formula, space group, case, method, remark, surface formation energy [J/m2]
MnP-type RuP(1 0 0) slab, -, 5.5 Å thin film, r2SCAN, doubtful: it includes the strain energy of another functional's geometry, 2.4
InNi₂Zr₂(1 0 0) slab, P4/mbm, 10.8 Å thin film, SevenNet-l3i5 (machine-learned potential), -, 1.5
Ge₃SSeTe(112̄0) slab, P3m1, 7.9 Å thin film, PBEsol, -, 0.3
ZnCdO₂(0 1 0) slab, Pmn2₁, 18.3 Å thin film, PBEsol, -, 2.1
Li₄GeSiS₆(0 1 0) slab, Cm, 5.9 Å thin film, PBEsol, doubtful: it includes the strain energy of another functional's geometry, 0.3
Ir₂Ru(0001) slab, P3̄m1, 20.1 Å thin film, PBEsol, doubtful: it includes the strain energy of another functional's geometry, 2.5
M-TaYO₄(0 1 0) slab, -, 11.1 Å thin film, BLYP, doubtful: it includes the strain energy of another functional's geometry, 1.1
Rb₆PAs(112̄0) slab, P6̄m2, 9.2 Å thin film, PBE, -, 0.2
CoVSi(1 1 0) slab, F4̄3m, 9.5 Å thin film, PBEsol, -, 3.0
In₂NP(1 1 0) slab, Pmc2₁, 10.0 Å thin film, WC, doubtful: it includes the strain energy of another functional's geometry, 0.7
AlNaGe(1 0 0) slab, P4/nmm, 8.4 Å thin film, PBE, -, 0.5
chalcopyrite AlCuTe₂(1 1 0) slab, -, 8.5 Å thin film, PET-OMat-S+D3(BJ) (machine-learned potential), -, 0.6
Mo4GaSe8, F-43m, "(001) surface, 15.2 Å film", r2SCAN, doubtful: it includes the strain energy of another functional's geometry, 0.3
GaIn₂P₂As(0 1 0) slab, Imm2, 8.3 Å thin film, PBEsol+D3, doubtful: it includes the strain energy of another functional's geometry, 0.8
NbTa₂Ge₆(0 0 1) slab, C222, 6.8 Å thin film, MACE-MPA-0 (machine-learned potential), -, 1.5
layered α-AlLiO₂(112̄0) slab, -, 8.4 Å thin film, PET-OMat-S (machine-learned potential), -, 2.0
permingeatite (Cu₃SbSe₄), -, "(1 0 0) surface plane, 8.4 Å thin film", PBEsol, -, 0.6
Li2SnN2, P-3m1, "(10-11) surface, 7.5 Å film", PBE+D3(BJ), doubtful: it includes the strain energy of another functional's geometry, 1.8
L10 NiFe, P4/mmm, "(110) surface, 5.2 Å film", LDA, doubtful: it includes the strain energy of another functional's geometry, 3.3
beta-FeP₄(0 0 1) slab, -, 13.7 Å thin film, LDA, doubtful: it includes the strain energy of another functional's geometry, 1.1
Cd3SSeTe, Imm2, "(100) surface, 8.9 Å film", LAK, doubtful: it includes the strain energy of another functional's geometry, 0.4
ZrTiSi2, Pmn21, "(100) surface, 7.4 Å film", PBEsol, -, 2.1
HfSi₄C₅(1 0 0) slab, I4̄, 14.1 Å thin film, PBE, doubtful: it includes the strain energy of another functional's geometry, 3.4
ScKRb₂H₆(1 1 0) slab, Fm3̄m, 13.0 Å thin film, PBEsol, doubtful: it includes the strain energy of another functional's geometry, 0.3